DFT results

strontium (Im3̄m), (111) in-plane biaxial strain of +1.5%, no out-of-plane cell relaxation by r2SCAN+rVV10 -> density of states within about 0.2 eV of the Fermi energy 1.583 states/eV per atom, mean carrier speed at the Fermi energy 2.935 10⁵ m/s, strain energy per atom 2.583 meV atom⁻¹, mean biaxial stress (tension positive) 0.453 GPa
CoAu5 (P4/mmm), -0.75% biaxial strain in the (001) plane by rev-vdW-DF2+SOC -> density of states within about 0.2 eV of the Fermi energy 0.710 states/eV per atom, max. atomic spin moment ms 1.725 μB, largest orbital moment magnitude on any atom 0.063 μB
MgGe₂ (P6/mmm) by WC -> density of states within about 0.2 eV of the Fermi energy 0.412 states/eV per atom, mean carrier speed at the Fermi energy 11.11 10⁵ m/s, energy difference ΔE with respect to the R3̄m phase 82.89 meV atom⁻¹
Ti₂V₂Cu₃ (P3m1) by DFT (PBEsol) -> density of states within about 0.2 eV of the Fermi energy 1.346 states/eV per atom
TaFe₃ (Pm3̄m) by r2SCAN+SOC -> density of states within about 0.2 eV of the Fermi energy 0.849 states/eV per atom, max. atomic spin moment ms 1.917 μB, largest orbital moment magnitude on any atom 0.090 μB
Pt₃Ni₃Cd₂ (Pmmm) by DFT-LDA -> density of states within about 0.2 eV of the Fermi energy 1.063 states/eV per atom, spin polarization near the Fermi level -28.93 %, max. atomic spin moment ms 0.471 μB
CrTi₂NbN₄ (C2/m) by PBEsol+SOC -> density of states within about 0.2 eV of the Fermi energy 0.515 states/eV per atom, max. atomic spin moment ms 1.168 μB, largest orbital moment magnitude on any atom 0.006 μB
MnNi5Pd2 (I4/mmm) by BEEF-vdW -> density of states within about 0.2 eV of the Fermi energy 1.214 states/eV per atom, spin polarization near the Fermi level -26.63 %, max. atomic spin moment ms 3.266 μB
Ca₂Pd₂Zn (Immm) by r2SCAN meta-GGA -> density of states within about 0.2 eV of the Fermi energy 0.396 states/eV per atom
PtCu3 (P4/nmm), +2.4% biaxial strain in the (001) plane by DFT (PBEsol) -> density of states within about 0.2 eV of the Fermi energy 0.504 states/eV per atom, mean biaxial stress (tension positive) 1.579 GPa
NbRuO₄ (Cmmm), lattice fixed to that of NbGeO₄ by r2SCAN meta-GGA -> density of states within about 0.2 eV of the Fermi energy 0.362 states/eV per atom, spin polarization near the Fermi level -58.87 %, max. atomic spin moment ms 0.978 μB
Pt₃C (P6₃22) by DFT-LDA -> density of states within about 0.2 eV of the Fermi energy 0.549 states/eV per atom